formula & system & method & remark & log10 of the net rate per site in s⁻¹, ignoring competing reactions (150 °C) & log10 of the net rate per site in s⁻¹, ignoring competing reactions (250 °C) & log10 of the net rate per site in s⁻¹, ignoring competing reactions (350 °C) \\
\hline
non-crystalline SiO₂ with 4.1 surface OH groups per square nanometer & reaction [C2H3O2]* + Zr(NMe2)4 → NMe2* + [C2H3O2]Zr(NMe2)3 (Zr(NMe2)4 = tetrakis(dimethylamido)zirconium) at a full inhibitor layer of acetic acid (bound by AcOH + OH* → C2H3O2* + H2O; 3.4 per nm²), 1.45 nm² cell, gas at 10 Pa & transition-state theory on HSE06-D3(BJ)//r2SCAN+rVV10 & not checked against measurements; from a constrained structure, not a true saddle; one patch of a glass that a learned potential made; the slab has a lower form; with estimated vibrations & 0.4 & -0.7 & -1.4 \\